crystal, symmetry, system, theory, remark, isotropic hyperfine parameter a(⁶⁹Ga) [MHz], ⁶⁹Ga anisotropic hyperfine parameter b (A∥ = a + 2b) [MHz]
wurtzite gallium nitride, P63mc, "pair made of an O dopant on a N site and a Ga vacancy defect, charge -1, spin 1/2, about C1 symmetry, nucleus: Ga with 4 N at 1.92 to 1.95 Å, 1.93 Å from the atom with the most spin", r2SCAN on HSE06 geometries, the isotropic part lacks core polarization; in a test radical the isotropic part was over 25% off the all-electron value, -97.2, 3.21
β-gallium oxide, C2/m, "pair made of a Mg dopant on a Ga site and interstitial H, charge +1, spin 1/2, on the Ga site with 6 O at a mean 2.00 Å, about C1 symmetry, nucleus: Ga with 4 O at 1.80 to 1.92 Å, 1.92 Å from the atom with the most spin", r2SCAN on HSE06 geometries, the isotropic part lacks core polarization; in a test radical the isotropic part was over 25% off the all-electron value, -76.9, 1.99